compound & case & method & remark & thermochemical threshold energy at 0 K [eV] \\
\hline
electron-induced dipolar dissociation of gaseous SnCl$_2$Br$_2$ into Br⁻ and SnCl$_2$Br⁺ & - & r2SCAN-D4//ωB97X-D3(BJ) & not checked against measurements & 8.23 \\
the gas-phase dissociative electron attachment e⁻ + MoF3Cl2 → MoF2Cl2⁻ + F & - & r2SCAN-D4//ωB97X-D3(BJ) & not checked against measurements & 1.65 \\
gas-phase electron-impact dissociative ionization e + CrO$_2$F → CrOF⁺ + O + 2e & - & ωB97M-V//ωB97X-D3(BJ) & not checked against measurements; unsure, as CCSD(T) disagrees & 13.63 \\
gas-phase dissociative electron attachment e⁻ + GeCl3(OSiMe3) → GeCl3⁻ + OSiMe3 & - & PBE0-D3(BJ)//ωB97X-D3(BJ) & not checked against measurements & 0.49 \\
the gas-phase dissociative electron attachment e⁻ + PH2(NCO) → PH(NCO) + H⁻ & - & r2SCAN-D4//ωB97X-D3(BJ) & not checked against measurements & 2.39 \\
gas-phase electron-impact dissociative ionization e + SnFI → SnF⁺ + I + 2e & - & r2SCAN-D4//ωB97X-D3(BJ) & not checked against measurements & 10.20 \\
dissociative (e,2e) reaction of gas-phase SiH$_2$(SH) leading to neutral SiH(SH) and the H⁺ ion & - & ωB97M-V//ωB97X-D3(BJ) & not checked against measurements & 15.61 \\
dissociative (e,2e) reaction of gas-phase CuI$_2$ leading to neutral CuI and the I⁺ ion & - & ωB97M-V//ωB97X-D3(BJ) & not checked against measurements; the double hybrid and the other functionals disagree & 11.80 \\
the gas-phase dissociative ionization e⁻ + Ti(MeCp)I3 → TiI3⁺ + MeCp + 2 e⁻ & - & r2SCAN-D4//ωB97X-D3(BJ) & not checked against measurements & 11.30 \\
O$_2$⁻ formation by electron attachment to gas-phase O$_3$ with loss of a neutral oxygen atom & parent molecule: ozone & PBE0-D3(BJ)//ωB97X-D3(BJ) & not checked against measurements & 0.44 \\
gas-phase ion-pair formation e⁻ + MeCH=NH → HCNH⁺ + CH3⁻ + e⁻ & parent molecule: ethanimine & PBE0-D3(BJ)//ωB97X-D3(BJ) & not checked against measurements & 11.09 \\
dissociative (e,2e) reaction of gas-phase TaO$_2$H leading to neutral TaO$_2$ and the H⁺ ion & - & r2SCAN-D4//ωB97X-D3(BJ) & not checked against measurements & 16.55 \\
gas-phase dissociative electron attachment e⁻ + ZrEt4 → ZrEt3 + C2H5⁻ & - & ωB97M-V//ωB97X-D3(BJ) & not checked against measurements & 3.24 \\
gas-phase ion-pair formation e⁻ + BH(OMe) → B(OMe)⁺ + H⁻ + e⁻ & - & B2GP-PLYP-D3(BJ)//ωB97X-D3(BJ) & not checked against measurements & 10.70 \\
gas-phase dissociative electron attachment e⁻ + TiCpF → TiCp⁻ + F & - & r2SCAN-D4//ωB97X-D3(BJ) & not checked against measurements; a ground state's spin is unsure; an electronic state is unsure & 6.40 \\
gas-phase ion-pair formation e⁻ + IrMeF3 → IrF3⁻ + CH3⁺ + e⁻ & - & B2GP-PLYP-D3(BJ)//ωB97X-D3(BJ) & not checked against measurements; a ground state's spin is unsure & 8.95 \\